Simulation summary

Q: What does r²SCAN give for PtRhO3F (space group Pm)?
A: The electronic contribution to the dielectric constant from r2SCAN is 14.96.

Q: What does r2SCAN+rVV10 give for monoclinic ordered Mg₀.₂₅Zn₀.₇₅Te₀.₂₅S₀.₇₅ (space group No. 8)?
A: The net magnetization is 0.00 μB per atom.

Q: What does r²SCAN give for orthorhombic Cr₂Ni₃B₆ (space group No. 38)?
A: The theoretical VBM–CBM gap is 0.00 eV.

Task: estimate the PBE0 result for SmZrF7 (space group P21) (remark: 4f levels left out).
Answer: theoretical VBM–CBM gap 9.23 eV

Task: estimate the r²SCAN result for NaAlSe2 (space group I4/mcm).
Answer: shear modulus 12.1 GPa and elastic modulus 32 GPa

Task: estimate the r²SCAN result for YPtSn (space group P-6m2).
Answer: net magnetization 0.00 μB per atom

Q: What does HSE give for tetragonal Na₄ReO₄N (space group No. 79)?
A: The theoretical Eg^dir is 4.05 eV.

Task: estimate the r²SCAN result for triclinic Ba₂YF₇ (space group No. 2).
Answer: formation energy per atom -4.29 eV/atom

Q: What does r²SCAN give for monoclinic KCoS₂ (space group No. 15)?
A: The crystal density is 2.80 g/cm3, the E_coh per atom is 3.69 eV/atom and the Fermi-level density of states is 0.274 per eV per atom.

Q: What does r²SCAN give for cubic PtBe (space group No. 198)?
A: The compression modulus is 207 GPa.

Task: estimate the r²SCAN result for tetragonal Be₂UZrN₄ (space group No. 82).
Answer: net magnetization 0.25 μB per atom

Task: estimate the r²SCAN result for MnCN2 (space group R-3m).
Answer: crystal density 3.46 g/cm3, energy relative to the most stable decomposition products 6 meV per atom and E_coh per atom 5.41 eV/atom

Q: What does PET-OMAD, quasi-harmonic to first order (on a structure that the potential relaxed and DFT didn't) give for calcite-type AlBO₃?
A: The MLIP-predicted CLTE at T = 300 K, averaged over the three axes is 6.1 ppm/K, the linear thermal expansivity α averaged over 300–1000 K with a machine-learned force field is 8.3 ppm/K, the Grüneisen parameter γ at 300 K (MLIP) is 1.22, the lattice thermal expansion coefficient (1/a)(da/dT) at 300 K with an ML potential is 6.1 ppm/K, the linear thermal expansivity parallel to b at T = 300 K (machine-learned force field) is 6.1 ppm/K and the linear thermal expansion coefficient αc at 300 K calculated with a machine learning interatomic potential is 6.3 ppm/K.

Task: estimate the GGA-PBE result for RbMn4S4Cl (space group Cmmm).
Answer: theoretical Eg^dir 0.64 eV

Q: What does r²SCAN give for AgMnCl3 (space group Cmcm)?
A: The crystal density is 4.24 g/cm3, the energy relative to the most stable decomposition products is 26 meV per atom and the E_coh per atom is 3.20 eV/atom.

Task: estimate the GGA-PBE result for orthorhombic Ta₃OsCu₂Si₃ (space group No. 38).
Answer: net magnetization 0.00 μB per atom